Formula, Space group, Case, Method, Remark, Result
Y3LuO, Pm-3m, -, rVV10, -, volume per atom 23.9 Å³/atom
Ba2AgCu, "R3m, rhombohedral", -, HISS, -, volume per atom 40.6 Å³/atom
YPtP2, "I-4m2, tetragonal", -, WC, -, density of states N(E) averaged over approximately E_F ± 0.2 eV 0.295 states/eV per atom; average Fermi velocity 6.702 10⁵ m/s
CaMnAs, "P4/nmm, tetragonal", lattice fixed to that of BaMnAs, rVV10, without LO-TO splitting, top zone-centre optical mode 235 cm⁻¹